DFT results

r2SCAN+rVV10 predicts that In2Sn3Br8 [C2/m] has a conduction-band density-of-states effective mass of 0.74 m0, a 300 K effective density of conduction-band states N_C of 1.6e+19 cm⁻³, an energy difference between the first and second conduction bands of 0.02 eV, an effective mass of holes of 0.77 m0, a density of states effective mass of holes of 1.8 m0 and an effective density of states in the valence band at 300 K of 5.9e+19 cm⁻³. DFT-r2SCAN predicts that SnPtTb [P-62m] has a zz component of the Sn electric-field-gradient tensor in its principal axis system of 8.07 ×10²¹ V/m² and a quadrupole asymmetry parameter for tin of 0.53.